Calculated properties

We ran r²SCAN on magnesium zinc oxide (MgZn2O3) in Cmc2_1, No. 36 (temperature: 300) and found that its maximum directional lattice thermal conductivity at 300 K from the Boltzmann transport equation with r2SCAN is 29.88 W/m-K, its κL (avg., isotopically pure, 300 K, r2SCAN-BTE) is 27.82 W/m-K, its four-phonon scattering fraction for heat-carrying modes at 300 K from the Boltzmann transport equation with r2SCAN is 6.8 %, its phonon mean-free-path at a normalised accumulated thermal conductivity of 0.5 at 300 K (Peierls–Boltzmann equation, r²SCAN) is 132.6 nm, its lattice thermal conductivity along the a axis at 300 K from the Boltzmann transport equation with r2SCAN is 24.02 W/m-K and its lattice thermal conductivity along the b axis at 300 K (BTE, r2SCAN) is 24.64 W/m-K.

When barium rhenium oxide (Ba2ReO5) in Pnma, No. 62 is calculated with HSE, the calculated direct gap Eg^dir is 1.42 eV.

We ran HSE on AgBS2 in I-42d, No. 122 and found that its calculated electronic band gap is 3.01 eV.

When the (100) surface of Ti3Cu intermetallic in Pm-3n, No. 223 is calculated with GGA-PBEsol, the work function Φ is 3.85 eV.